Computed values

Crystal & Space group & Case & Method & Remark & Surface energy per unit area [J/m²] \\
\hline
chromium diphosphide (CrP2) & C2/m & (100) surface, t_film = 3.5 Å & DFT-PBEsol & - & 1.63 \\
HfAgZn (11-20) & P-6m2 & t_film = 9.0 Å & DFT (r2SCAN) & - & 1.67 \\
KYTe2 (10-10) & R-3m & t_film = 10.2 Å & DFT-PBEsol & - & 0.90 \\
Fe4Pt (110) & I4/m & t_film = 9.2 Å & EAM (force field) & - & 2.12 \\
TiVMo2N4 (11-20) & P3m1 & t_film = 5.6 Å & AM05 & doubtful: it includes the strain energy of another functional's geometry & 2.73 \\
Hf2Ni2Sn (100) & P42/mnm & t_film = 14.0 Å & HSE03 & doubtful: it includes the strain energy of another functional's geometry & 2.01 \\
wurtzite copper hydride (11-20) & - & t_film = 5.7 Å & DFT (LDA) & doubtful: it includes the strain energy of another functional's geometry & 0.62 \\
BaMg2AuZn (100) & I4mm & t_film = 6.7 Å & optB88-vdW & doubtful: it includes the strain energy of another functional's geometry & 0.76 \\
SrLaSi4 (100) & I-4m2 & t_film = 8.7 Å & MS-PBEl & doubtful: it includes the strain energy of another functional's geometry & 0.88 \\
IrCo4Ni3 (11-20) & P3m1 & t_film = 6.3 Å & BLYP & doubtful: it includes the strain energy of another functional's geometry & 1.92 \\
La2In (001) & Pnma & t_film = 9.8 Å & hybrid DFT (HSE06) & doubtful: it includes the strain energy of another functional's geometry & 0.95 \\
Sc4GaAlN2 (11-20) & P-6m2 & t_film = 4.8 Å & PET-OMAD-S (machine-learned potential) & - & 1.67 \\
In3Ga2As2Sb3 (11-20) & R3m & t_film = 6.6 Å & PET-OMat-S (machine-learned potential) & - & 0.42 \\
RbLiTeCl6 (11-20) & P312 & t_film = 9.9 Å & optB88-vdW & doubtful: it includes the strain energy of another functional's geometry & 0.41 \\
YFeGe2 (11-20) & R-3m & t_film = 8.0 Å & MACE-MPA-0 (machine-learned potential) & not the ground state & 1.12 \\
LaYZn2In2 (11-20) & P-3m1 & t_film = 9.3 Å & r²SCAN+rVV10+SOC & doubtful: it includes the strain energy of another functional's geometry & 1.32 \\